| Compound | Space group | Case | Functional | Mid-gap formation energy of an O vacancy at the oxygen-poor limit [eV] |
|---|---|---|---|---|
| orthorhombic Rb5NdO4 | Pmmn | oxygen-site vacancy (V(O)) | the study of a defect (r²SCAN, against HSE06's band edges) | 1.13 |